formula & case & method & reacting Hf-N distance at the transition state [Å] & reacting N-Ru distance at the transition state [Å] \\
\hline
bare Ru(0001) & reaction Hf(NEtMe)4 → Hf(NEtMe)3* + NEtMe* (Hf(NEtMe)4 = tetrakis(ethylmethylamido)hafnium) at a full inhibitor layer of aniline (bound by aniline → C6H6N* + ½ H2; 1.9 per nm²), 1.57 nm² cell & r2SCAN+rVV10 & 2.84 & 2.29 \\